DFT results

With HSE06, we obtain for orthorhombic InAsTe (Pnma, orthorhombic) a theoretical least direct gap of 0.72 eV and a theoretical band gap with spin-orbit coupling of 0.65 eV.

Calculations on rhombohedral HgGa4As4Se (R3m, rhombohedral) with HSE06 yield a theoretical least direct gap of 0.99 eV and a theoretical band gap with spin-orbit coupling of 0.86 eV.

With HSE06, we obtain for monoclinic InAsTe3 (P21/m, monoclinic) a theoretical least direct gap of 0.48 eV and a theoretical band gap with spin-orbit coupling of 0.14 eV.

With HSE06, we obtain for orthorhombic KLaSi(CN2)4 (P21212, orthorhombic) a theoretical least direct gap of 5.35 eV and a theoretical band gap with spin-orbit coupling of 5.29 eV.